DFT results

Calculations on the transition state of the gas-phase abstraction Cu(acac)2 + O → Cu(CH3C(O)CHC(CH2)O)(acac) + OH (quartet path; acac: acetylacetonate) with ωB97X-D3(BJ) yield a modulus of the imaginary frequency ω‡ of 1584 cm^-1, a net Hirshfeld charge on the first reactant moiety of 0.13 e and a net spin population on the first reactant fragment of 1.52.
Calculations on the transition state of the gas-phase protolysis MoH2(EtCp)2 + HCOOH → MoH2(EtCp)(HCOO) + EtCpH (singlet path; EtCpH: 1-ethylcyclopentadiene) with ωB97X-D3(BJ) yield a modulus of the imaginary frequency ω‡ of 233 cm^-1 and a net Hirshfeld charge on the first reactant moiety of 0.54 e.
Calculations on the transition state for the gas-phase protolysis reaction Si(OCH3)3(OH) + H2O → Si(OCH3)2(OH)2 + CH3OH (along the singlet reaction coordinate) with ωB97X-D3(BJ) yield a modulus of the imaginary frequency ω‡ of 809 cm^-1 and a net Hirshfeld charge on the first reactant moiety of -0.01 e.
Calculations on the transition structure for the gas-phase insertion reaction between WF6 and SiHCl to give W(SiHClF)F5 (along the singlet reaction coordinate) with ωB97X-D3(BJ) yield a modulus of the imaginary frequency ω‡ of 190 cm^-1 and a net Hirshfeld charge on the first reactant moiety of 0.08 e.
Calculations on the transition state for the gas-phase protolysis reaction Sn(CH3)2Cl2 + HCl → Sn(CH3)Cl3 + CH4 (along the singlet reaction coordinate) with ωB97X-D3(BJ) yield a modulus of the imaginary frequency ω‡ of 1159 cm^-1 and a net Hirshfeld charge on the first reactant moiety of 0.18 e.
Calculations on the transition state of the gas-phase protolysis MoCp2Cl2 + CH3OH → Mo(CH3O)CpCl2 + CpH (singlet path) with ωB97X-D3(BJ) (remark: spin-contaminated) yield a modulus of the imaginary frequency ω‡ of 989 cm^-1, a net Hirshfeld charge on the first reactant moiety of 0.02 e and an unsigned net spin population on reactant 1's atoms of 0.01.
With ωB97X-D3(BJ), we obtain for the saddle point for the gas-phase SiCl2(CH3)2 + Al(CH3)3 → SiCl(CH3)3 + Al(CH3)2Cl ligand-exchange reaction (along the singlet reaction coordinate) a modulus of the imaginary frequency ω‡ of 146 cm^-1 and a net Hirshfeld charge on the first reactant moiety of -0.05 e.
With ωB97X-D3(BJ), we obtain for the gas-phase transition state leading from RhCl(PF3) and H2S to the oxidative-addition product RhH(SH)Cl(PF3) (along the singlet reaction coordinate) a modulus of the imaginary frequency ω‡ of 439 cm^-1 and a net Hirshfeld charge on the first reactant moiety of 0.05 e.
With ωB97X-D3(BJ), we obtain for the transition state of the gas-phase oxygen transfer Rh(acac) + N2O → RhO(acac) + N2 (triplet path; acac: acetylacetonate) a modulus of the imaginary frequency ω‡ of 450 cm^-1, a Rh–N bond length for the shorter additional bond between the two reactants of 2.31 angstrom, a Rh–N Mayer bond order (shorter extra bond linking the reactants) of 0.29, a rhodium–nitrogen interatomic distance (longer additional reactant–reactant bond) of 3.24 angstrom, a Mayer bond order of the longer additional Rh-N bond between the two reactants of 0.15 and a net Hirshfeld charge on the first reactant moiety of 0.09 e.
With ωB97X-D3(BJ), we obtain for the transition state of the gas-phase ligand exchange Ni(Me-amd)2 + BH3 → NiH(Me-amd) + BH2N(C(CH3)(NCH3))(CH3) (singlet path, step 2 of 2; Me-amd: N,N'-dimethylacetamidinate) (remark: spin-contaminated) a modulus of the imaginary frequency ω‡ of 108 cm^-1 and a net Hirshfeld charge on the first reactant moiety of 0.14 e.
With ωB97X-D3(BJ), we obtain for the transition structure for the gas-phase insertion reaction between VOCl3 and SiCl2 to give VO(SiCl3)Cl2 (along the singlet reaction coordinate) a modulus of the imaginary frequency ω‡ of 83 cm^-1 and a net Hirshfeld charge on the first reactant moiety of 0.04 e.
Calculations on the transition state for the gas-phase protolysis reaction Pt(CH2CHCH2)2 + HBr → Pt(CH2CHCH2)Br + CH3CHCH2 (along the singlet reaction coordinate) with ωB97X-D3(BJ) yield a modulus of the imaginary frequency ω‡ of 1075 cm^-1, an additional inter-reactant Pt–H bond distance of 1.93 angstrom, a MBO(Pt–H) for the additional bond between reactants 1 and 2 of 0.20 and a net Hirshfeld charge on the first reactant moiety of 0.45 e.
With ωB97X-D3(BJ), we obtain for the transition state of the gas-phase protolysis Sn(CH3)4 + CH3SH → Sn(CH3S)(CH3)3 + CH4 (singlet path) a modulus of the imaginary frequency ω‡ of 1392 cm^-1 and a net Hirshfeld charge on the first reactant moiety of 0.18 e.
With ωB97X-D3(BJ), we obtain for the transition state of the gas-phase reaction Hf(MeCp)2(CH3)2 + cyclo[OSiH2OSiH2OSiH2] → Hf(OSiH2OSiH2OSiH2(cyclo[C(CH3)CHCHCHCH]))(MeCp)(CH3)2 (singlet path; second reactant: a molecular model of a siloxane ring of three Si; surface modeled: silica) (remark: another of the model's groups binds in the highest saddle, which may lie too low) a modulus of the imaginary frequency ω‡ of 127 cm^-1, an additional inter-reactant Hf–Si bond distance of 2.99 angstrom, a MBO(Hf–Si) for the additional bond between reactants 1 and 2 of 0.20, an additional inter-reactant Hf–H bond distance of 2.21 angstrom, a MBO(Hf–H) for the additional bond between reactants 1 and 2 of 0.23 and a net Hirshfeld charge on the first reactant moiety of 0.14 e.
Calculations on the transition state of the gas-phase reaction MoH2Cp2 + SiCl(OSiH3)3 → MoHCp2Cl + SiH(OSiH3)3 (singlet path; second reactant: a molecular model of a chloride; surface modeled: silica) with ωB97X-D3(BJ) yield a modulus of the imaginary frequency ω‡ of 205 cm^-1, an additional inter-reactant Mo–Si bond distance of 3.55 angstrom, a MBO(Mo–Si) for the additional bond between reactants 1 and 2 of 0.13 and a net Hirshfeld charge on the first reactant moiety of 0.53 e.
Calculations on the saddle point for the gas-phase Ta(CH3O)5 + AlCl3 → Ta(CH3O)4Cl + Al(CH3O)Cl2 ligand-exchange reaction (singlet pathway, elementary step 1 of 2) with ωB97X-D3(BJ) yield a modulus of the imaginary frequency ω‡ of 42 cm^-1 and a net Hirshfeld charge on the first reactant moiety of 0.35 e.
Calculations on the transition state of the gas-phase abstraction Rh(EtCp)(cod) + CH3 → Rh(cyclo[CH2CH2CHCHCH2CHCHCH])(EtCp) + CH4 (doublet path; cod: 1,5-cyclooctadiene) with ωB97X-D3(BJ) yield a modulus of the imaginary frequency ω‡ of 1556 cm^-1, a net Hirshfeld charge on the first reactant moiety of 0.04 e and a net spin population on the first reactant fragment of 0.45.
Calculations on the saddle point for the gas-phase Pt(CH2CHCH2)2 + BH3 → PtH(CH2CHCH2) + BH2CH2CHCH2 ligand-exchange reaction (singlet pathway, elementary step 1 of 2) with ωB97X-D3(BJ) yield a modulus of the imaginary frequency ω‡ of 206 cm^-1, an additional inter-reactant Pt–B bond distance of 2.44 angstrom, a MBO(Pt–B) for the additional bond between reactants 1 and 2 of 0.20 and a net Hirshfeld charge on the first reactant moiety of 0.32 e.
Calculations on the first transition state in the aqueous cleavage of the Ga-N bond of Ga(OH)2(H2O)-NHGa(OH)2(H2O) (a cluster model of GaN) by NH2OH (by its O) (3 further explicit waters, etchant at 1 mol/L, a path on which the metal first binds the new group; at this point: Ga-O forms) with B3LYP-D4/C-PCM yield a modulus of the imaginary frequency ωi of 83 cm^-1.
With ωB97X-D3(BJ), we obtain for the transition state of the gas-phase oxygen transfer Rh(hfac)(CO) + N2O → RhO(hfac)(CO) + N2 (triplet path; hfac: hexafluoroacetylacetonate) a modulus of the imaginary frequency ω‡ of 208 cm^-1, an additional inter-reactant Rh–N bond distance of 2.44 angstrom, a MBO(Rh–N) for the additional bond between reactants 1 and 2 of 0.33, a net Hirshfeld charge on the first reactant moiety of 0.31 e and a net spin population on the first reactant fragment of 0.99.
With ωB97X-D3(BJ), we obtain for the transition state of the gas-phase insertion GeCl4 + GeH2 → GeH2ClGeCl3 (singlet path) a modulus of the imaginary frequency ω‡ of 88 cm^-1 and a net Hirshfeld charge on the first reactant moiety of 0.04 e.
With ωB97X-D3(BJ), we obtain for the transition state of the gas-phase silylation Cu(iPr-amd) + Si2Cl6 → Cu(SiCl3) + SiCl3N(C(CH3)(NCH(CH3)2))(CH(CH3)2) (singlet path; iPr-amd: N,N'-diisopropylacetamidinate) a modulus of the imaginary frequency ω‡ of 75 cm^-1, an additional inter-reactant Cu–Cl bond distance of 2.20 angstrom, a MBO(Cu–Cl) for the additional bond between reactants 1 and 2 of 0.65 and a net Hirshfeld charge on the first reactant moiety of 0.39 e.
Calculations on the activated complex [Sb(N(CH3)2)3·SiH4]‡ of the gas-phase silylation to Sb(N(CH3)2)2(SiH3) + HN(CH3)2 (along the singlet reaction coordinate) with ωB97X-D3(BJ) yield a modulus of the imaginary frequency ω‡ of 979 cm^-1 and a net Hirshfeld charge on the first reactant moiety of 0.35 e.
With ωB97X-D3(BJ), we obtain for the transition state for the gas-phase protolysis reaction WBr3I2 + HI → WBr2I3 + HBr (on the doublet potential energy surface) a modulus of the imaginary frequency ω‡ of 553 cm^-1, a net Hirshfeld charge on the first reactant moiety of -0.05 e and a net spin population on the first reactant fragment of 0.98.